According to r2SCAN+rVV10 with HSE06 band edges, RbDyO2(10-14) with a GaP(110) overlayer (remark: 4f levels left out) has a valence band lineup (GaP measured from RbDyO2) of 2.23 eV and a conduction band lineup (GaP measured from RbDyO2) of -0.591 eV.

According to HSE06, InGaTeO6 (P321) has a computed bandgap energy of 3.14 eV.

According to r2SCAN+rVV10 with HSE06 band edges, Co2FeAl(100) deposited on CaCl2(010) (remark: this method failed a lab check: a barrier's change between two metals on one substrate) has an electron injection barrier of 2.74 eV and a hole injection barrier of 4.31 eV.

At the r2SCAN level, the Sc3Si5–ZnS(110) interface shows an interfacial energy of -0.00188 J/m².